DFT results

Sr₃Mn₂O₇ [I4/mmm, #139], (001) surface plane, O termination above Sr
functional: r2SCAN+U
specific surface energy: 0.63 J m-2